Crystal, Symmetry, Case, Functional, Remark, γ_surf [J m-2]
(0001) MgTi₅Ga₃ surface, No. 193, -, r2SCAN, -, 1.8
(001) stannite copper magnesium tin selenide surface, -, -, r2SCAN+rVV10, may be polar, 1.1
PbGaO(BO3), Pnma, (201) surface, r2SCAN, may be polar, 0.8
CuHg2AlSe4, I-4, (110) surface, r2SCAN, perhaps lowered by a distortion, 0.4
(111) Ni₂NbSn surface, No. 225, spin-paired calculation, LDA, -, 1.6
(403̄) Mg₂In₂Te₅ surface, No. 5, -, r2SCAN, -, 0.3
Zr5N2, C2/c, (100) surface, r2SCAN+rVV10, -, 2.2
(101̄) CaNi(SO₄)₂ surface, No. 12, -, r2SCAN+U, -, 0.6
(001) Tl₂Cu₂SnTe₄ surface, No. 72, -, r2SCAN+rVV10, -, 0.4
(101) La₂Pt₃Ge surface, No. 25, -, r2SCAN, -, 1.1
(013) beta-K2SO4-type rubidium molybdate surface, -, -, r2SCAN+rVV10, -, 0.4
(101̄1) C36 Laves phase MgNi₂ surface, -, -, r2SCAN, -, 1.9
(210) CuPt₅Se₈ surface, No. 216, -, r2SCAN, -, 0.7
(001) Ca₃Ga₃Si₂ surface, No. 63, -, r2SCAN, -, 0.8
(112) CaPd₆Bi surface, No. 123, -, r2SCAN, -, 1.1
(100) CaFe2O4-type strontium yttrium oxide surface, -, -, r2SCAN+rVV10, -, 1.4
Pr2ErSi2, P4/mbm, (111) surface, r2SCAN, -, 1.3
(110) Ag₁₆Al₁₅SbSe₈S₂₄ surface, No. 1, -, r2SCAN, -, 0.5
Sr3Ga2O6, P1, (10-1) surface, r2SCAN+rVV10, -, 1.2
(213̄0) Fe₆Al₂B surface, No. 189, -, r2SCAN, -, 2.2
(101̄1) CdIn₄Sb₄Se surface, No. 160, -, r2SCAN, -, 0.5
(001) AgIn₂AsS₂ surface, No. 119, -, r2SCAN+rVV10, -, 0.4
(0001) SrIn₂As₂ surface, No. 194, -, r2SCAN+rVV10, -, 1.0
(123) Ti₅Ru₆Al surface, No. 71, -, r2SCAN, -, 2.8